DFT results

- beta-gallium(III) oxide, Mo replacing Ga (Mo_Ga), lowest-energy structure taken separately for each charge: HSE06 (remark: not checked against measurements) relaxation volume for q = +3, EF at the VBM 8.3 Å³, relaxation volume for q = +3, EF at the CBM 30.6 Å³, biaxial strain coefficient of the formation energy ((001) plane, tensile strain positive) in charge state +3, Fermi energy at the valence-band maximum -142 meV/%, strain derivative of the defect formation energy under uniaxial tension along [100], charge state +3, Fermi level at the VBM -18 meV/%